Computed values

Compound & Symmetry & experiment & Method & Result \\
\hline
CaNdAlO4 & I4mm & CaNdAlO4 (K2NiF4 type, I4/mmm): density 5.52 g/cm³ & r²SCAN & density ρ 5.56 g/cc; energy relative to competing phases 12 meV atom⁻¹ \\
rhombohedral hafnium carbide Hf$_{2}$C & R$\bar{3}$m, rhombohedral & - & r²SCAN & density ρ 12.50 g/cc; cohesion energy 7.52 eV atom⁻¹; density of states at the Fermi energy 0.651 per eV per atom \\
Tl3ScIn2Se6 & C2/m & - & r2SCAN+rVV10 & density ρ 7.11 g/cc; energy relative to competing phases 33 meV atom⁻¹; cohesion energy 3.63 eV atom⁻¹ \\
tetragonal zinc palladium oxide Zn$_{2}$PdO$_{4}$ & P4$_{1}$22, tetragonal & - & r²SCAN & density ρ 6.53 g/cc; energy relative to competing phases -31 meV atom⁻¹; cohesion energy 3.81 eV atom⁻¹ \\
Ca3Ga3Ge3O14 & P321 & - & r²SCAN & density ρ 4.49 g/cc; energy relative to competing phases 97 meV atom⁻¹; cohesion energy 5.16 eV atom⁻¹; density of states at the Fermi energy 0.32 per eV per atom \\
rhombohedral rubidium titanium telluride RbTiTe$_{2}$ & R$\bar{3}$m, rhombohedral & - & r2SCAN+rVV10 & density ρ 5.17 g/cc; energy relative to competing phases 41 meV atom⁻¹; cohesion energy 3.71 eV atom⁻¹; density of states at the Fermi energy 0.39 per eV per atom \\
hexagonal intermetallic La$_{5}$Bi$_{3}$ & P6$_{3}$/mcm, hexagonal & - & r2SCAN+rVV10 & density ρ 8.06 g/cc; energy relative to competing phases 14 meV atom⁻¹; cohesion energy 4.61 eV atom⁻¹; density of states at the Fermi energy 0.72 per eV per atom \\
delafossite CuAlO2 & R-3m & density 5.06 g/cm³ (delafossite) & r2SCAN+rVV10 & density ρ 5.18 g/cc; energy relative to competing phases -20 meV atom⁻¹; cohesion energy 5.72 eV atom⁻¹ \\